Calculated properties

pristine Ru(0001), C atom (in C12H13Ru; bonded to 2 H and 2 C; one of 2 alike) of reacted (benzene)(1,3-cyclohexadiene)ruthenium (split into C12H13Ru (on Ru) and H (on Ru)), adsorbate coverage of 0.99 per nm²
functional: r2SCAN ΔSCF on r2SCAN+rVV10 geometries
remark: its lab check passed, but had no case like this; other products may be lower; the hole is probably overscreened in this small cell; a charge-transfer final state, so the main line may lie higher
C 1s core-electron binding energy (CEBE) from E$_F$ on a scale anchored to one measured line: 285.01 eV

rutile (O$_2$Ti), O vacancy, charge +1, spin 1/2, about Cs symmetry, nucleus: O with 3 Ti at 1.87 to 1.99 Å, 1.99 Å from the atom with the most spin
functional: HSE06 hybrid DFT
remark: the defect's images may have set the spin's place; its structure isn't quite that of the measured centre; the sign means little, as η is near 1
oxygen-17 quadrupole coupling constant (QCC): 1.19 MHz
nuclear quadrupole coupling asymmetry η: 1

Ag$_3$O [P-31m], crystal structure from r2SCAN
functional: LAK
remark: it has a gap, or nearly one, in some functional, so may be no metal
(ρ₀λ)_a, constant mean free path: 123 ×10⁻¹⁶ Ω m²
resistivity–mean free path product for transport along c, constant-λ approximation: 102 ×10⁻¹⁶ Ω m²
ρλ product (constant mean free path, from the direction-averaged conductivity): 115 ×10⁻¹⁶ Ω m²

carbon-bridged OSG (SiCOH) with bridging CH$_2$:O = 1:3 (model Si$_{32}$C$_{16}$O$_{48}$H$_{32}$), one Ar atom, at the minimum-energy site of one simulation cell, centre 2.75 Å from the closest atom of the guest-free glass, closest contact Ar···H = 2.84 Å
functional: r2SCAN on r2SCAN+rVV10 geometries
remark: not checked against measurements; the glass is a bond-switching model
energy of solution from the gas phase (negative if energetically favourable): -0.08 eV

gas-phase reaction GaMe2(OSiH3) → GaMe2 + OSiH3
functional: a collision-limit estimate on CCSD(T)//PBE0-D3(BJ)
remark: not checked against measurements
maximum possible log10 k∞ at 200 °C, k∞ in s⁻¹: -35.8
maximum possible log10 k∞ at 300 °C, k∞ in s⁻¹: -26.3
maximum possible log10 k∞ at 400 °C, k∞ in s⁻¹: -19.6

gas-phase reaction TaO(OiPr)3 → Ta(O)H(OiPr)2 + Me2CO
functional: r2SCAN-D4//PBE0-D3(BJ)
remark: not checked against measurements
ΔH(298 K) of reaction: 204.0 kJ/mol

the reaction Co(acac)2* + H* → Co(acac)* + Hacac* on Co(0001), Hacac: acetylacetone (enol), acac: acetylacetonate
functional: RPBE//rev-vdW-DF2
remark: this method puts whole depositions too far uphill
reaction energy with each species adsorbed separately: 0.60 eV

amorphous In-Ga oxide (In:Ga = 1:5), Ga atom (bonded to 6 O at 1.88 to 2.15 Å), defect-free, quenched sample 1
functional: r2SCAN with semicore states
remark: such values missed their lab check; a learned potential made the glass
nuclear quadrupole coupling constant C_Q of ⁷¹Ga: 12.4 MHz

SiH$_4$ on bare θ-phase TaN(0001) terminating in Ta, molecular adsorption, coverage 1.12 nm⁻²
functional: r2SCAN+rVV10
remark: the surface is metastable, as it has a lower form; at best metastable, as a reacted form is lower in r2SCAN+rVV10
adsorption-induced deformation energy of the surface: 0.10 eV
deformation energy of the adsorbate: 1.89 eV
interaction energy of the strained adsorbate and surface in the distortion/interaction analysis: -5.29 eV
nonlocal dispersion contribution to the adsorption energy: -0.28 eV
change in zero-point energy upon adsorption: -0.02 eV
top harmonic vibrational wavenumber of the adsorbate: 2224 cm⁻¹

SiOCH, modeled as methylated amorphous SiO$_2$ with 2.8 Si-CH$_3$ and 1.4 OH per nm², reaction O-H* + SiH3(NiPr2) → O-SiH3* + HNiPr2 (SiH3(NiPr2) = (diisopropylamino)silane), 1.45 nm² surface unit cell
functional: r2SCAN+rVV10
remark: one patch of a glass that a learned potential made; the slab may have a lower form
d$_{TS}$(H–N) of the bond formed in the reaction: 1.07 angstrom
d$_{TS}$(Si–O) of the bond formed in the reaction: 2.44 angstrom
d$_{TS}$(O–H) of the bond cleaved in the reaction: 1.53 angstrom
d$_{TS}$(Si–N) of the bond cleaved in the reaction: 1.85 angstrom
lower bound for the imaginary normal-mode frequency of the first-order saddle point: 121 cm⁻¹
zero-point correction to the TS energy referenced to the separated reactants: 0.11 eV

amorphous In-Zn oxide (In:Zn = 1:3), O atom (bonded to 1 In and 3 Zn; 3.30 Å from the defect) at an O vacancy (charge 0; the missing O was bonded to 4 Zn; nearest metals Zn at 1.5 Å, Zn at 1.9 Å, Zn at 2.2 Å, Zn at 2.3 Å and Zn at 3.3 Å)
functional: r2SCAN meta-GGA
remark: not checked against measurements; a learned potential made the glass; includes a lasting rearrangement of the glass; with the core hole its sign may differ
ΔE$_B$(O 1s, initial state) with respect to the pristine-film O average: -0.24 eV
initial-state oxygen 1s core-electron binding energy minus that of the same atom without the defect: -0.09 eV

gaseous Ru(Me-amd)2, name: bis(N,N'-dimethylacetamidinato)ruthenium
functional: r2SCAN-D4//ωB97X-D3(BJ)
remark: not checked against measurements; a ground state's spin is unsure
IP_ad: 5.94 eV

InGaZnO$_4$ (amorphous, quench rate = 270 K/ps), In atom (bonded to 6 O at 2.11 to 2.22 Å), undefected host, quenched structure no. 4
functional: LAK on r2SCAN geometries
remark: such values missed their lab check, which had only other elements; a learned potential made the glass
¹¹⁵In C_Q: 168 MHz

polar o-ZrO$_2$ with 6.25% of the cations replaced by Al and 1.56% of the O sites left vacant as compensation, unstressed, one Zr$_{30}$Al$_2$O$_{63}$ SQS, +P to −P along the lowest unconstrained path located, 32 f.u. switched
functional: DFT (PBEsol)
remark: not checked against measurements
ferroelectric switching barrier: 24.4 meV per formula unit

GaN [P6$_3$mc], wurtzite, (11-22)[11-2-3] shear, all other stress components relaxed
functional: r2SCAN meta-GGA
ε$_⊥$ (normal to the slip plane) at shear strain γ = 1.4%: -0.1 %
ε$_⊥$ (normal to the slip plane) at shear strain γ = 3.5%: -0.1 %
ε$_⊥$ (normal to the slip plane) at shear strain γ = 7%: 0.0 %
ε$_⊥$ (normal to the slip plane) at shear strain γ = 10.5%: 0.4 %
ε$_⊥$ (normal to the slip plane) at shear strain γ = 14%: 0.9 %
ε$_⊥$ (normal to the slip plane) at shear strain γ = 17.5%: 1.4 %

Cu [Fm-3m], interstitial N paired with Cl substituting for Cu, separated by 3.84 Å, 1 host atom adjacent to both, 6 Cu around N, 108-site supercell
functional: PBEsol on rescaled r2SCAN geometries
remark: not checked against measurements
binding energy E$_b$ (positive values indicate an attractive interaction): 0.001 eV